Simulation summary

According to r2SCAN+U shifted to the HSE06 gap, SrWF$_6$ in R$\bar{3}$ has an index of refraction at 589 nm for light polarized perpendicular to the c-axis of 1.50 and a n$_c$(589 nm) of 1.53. At the DFT-r2SCAN level, NaMg$_3$AlMo$_5$O$_{20}$ in P$\bar{1}$ shows a C44 of 27.3 GPa, a C55 of 27.3 GPa, a C66 of 26.0 GPa, a C14 of -0.3 GPa, a C15 of 1.7 GPa and a C16 of 1.6 GPa. According to r2SCAN+U, UB$_4$O$_8$ in C2/c has a C46 of 13.6 GPa. According to DFT-r2SCAN, Ti$_2$NiAs in P2$_1$/m (remark: metallic, and in good metals electrons carry most of the heat) has a K/G of 1.95, a longitudinal sound velocity of 6.45 km/s, a speed of sound (transverse waves) of 3.56 km/s, an average speed of sound of 3.96 km/s, a Debye temperature of 480 K and a minimum lattice thermal conductivity of 1.2 W/m·K. According to DFT-r2SCAN, ZnGa$_3$ON$_3$ in P1 has a K/G of 1.97, a longitudinal sound velocity of 7.10 km/s, a speed of sound (transverse waves) of 3.90 km/s, an average speed of sound of 4.35 km/s, a Debye temperature of 574 K and a minimum lattice thermal conductivity of 1.6 W/m·K. At the DFT-r2SCAN level, W$_3$Mo$_3$Al$_2$ in R32 shows a W 5d PDOS per atom integrated over occupied states of 5.0, a centre of gravity of the occupied W 5d states with respect to the Fermi energy of -2.87 eV, a Mo 4d PDOS per atom integrated over occupied states of 5.3, a centre of gravity of the occupied Mo 4d states with respect to the Fermi energy of -2.80 eV, an Al 3p PDOS per atom integrated over occupied states of 2.3 and a centre of gravity of the occupied Al 3p states with respect to the Fermi energy of -3.54 eV. At the DFT-r2SCAN level, MnCu$_5$Zn$_6$ in Immm shows a magnetic moment on the manganese atom of 3.79 Bohr magnetons. At the DFT-HSE06 level, Mg$_3$VO$_4$ in P2/c shows a largest sphere-integrated V moment magnitude of 2.20 Bohr magnetons. At the DFT-r2SCAN level, YAgIn5 in P4/mmm shows a CIELAB lightness of 86, an a* (CIELAB colour) of 1, a CIELAB yellow-blue coordinate b* of 3 and a C* value in CIELAB color space of 3. At the r2SCAN+rVV10 level, C$_{18}$H$_{34}$CoN$_4$O$_{14}$ in P$\bar{1}$ shows a K$_0$ of 18 GPa. According to DFT-r2SCAN, CaRh$_5$As$_2$ in Immm has a resistivity–mean free path product along the worst axis of 19.5 ×10⁻¹⁶ Ω m². According to DFT-HSE06, CsSF$_5$ in P2$_1$/m has a calculated band gap E$_g$ of 6.70 eV. According to DFT-r2SCAN, Sc$_4$Ru$_3$Ge in R$\bar{3}$m has a partial DOS of Sc 3d states at E$_F$ per eV and Sc atom of 0.43, a partial DOS of Ru 4d states at E$_F$ per eV and Ru atom of 0.30, a partial DOS of Ge 4s states at E$_F$ per eV and Ge atom of 0.029 and a partial DOS of Ge 4p states at E$_F$ per eV and Ge atom of 0.19. At the DFT-r2SCAN level, Y$_3$Ni$_3$Sb$_4$ in I$\bar{4}$3d shows a minimum Ni–Sb interatomic distance of 2.60 Å and a minimum Y–Ni interatomic distance of 2.90 Å. At the DFT-r2SCAN level, NdOs$_4$B$_4$ in P4$_2$/n (remark: metallic, and in good metals electrons carry most of the heat) shows a K/G of 2.38, a longitudinal sound velocity of 5.56 km/s, a speed of sound (transverse waves) of 2.89 km/s, an average speed of sound of 3.23 km/s, a Debye temperature of 411 K and a minimum lattice thermal conductivity of 1.2 W/m·K. At the r2SCAN+rVV10 level, K$_2$CeYS$_4$ in P2/m shows a formation energy of -2.17 eV/atom.